Computed values

Compound	Theory	Shortest bond from adsorbate N to surface Ta [Å]	Shortest bond from adsorbate O to surface Ta [Å]	N-O bond length within the adsorbate [Å]
adsorbed NO on ε-TaN(101̄1) (N termination)	rev-vdW-DF2	2.01	2.12	1.49